Simulation summary

| Formula | Case | Method | Remark | Result |
|---|---|---|---|---|
| low-density a-InGaZnO4 model with ρ = 5.53 g·cm⁻³ | O atom (bonded to 2 In and 1 Ga; 2.66 Å from the defect) at interstitial H (charge +1; as a hydroxyl; nearest metals In at 2.5 Å, Zn at 2.6 Å, Zn at 2.8 Å, Ga at 2.9 Å and Zn at 3.2 Å) | LAK on r²SCAN geometries | such values missed their lab check; a learned potential made the glass | ¹⁷O C_Q 4.41 MHz |
| a-In–Ga–Zn–O with cation ratio In:Ga:Zn = 3:1:2 | O atom (bonded to 3 In and 1 Zn at 1.97 to 2.28 Å), defect-free quenched configuration #2 | DFT-r2SCAN | such values missed their lab check; a learned potential made the glass; the sign means little, as η is near 1 | ¹⁷O C_Q -1.23 MHz; asymmetry parameter of the nuclear quadrupole interaction 0.95 |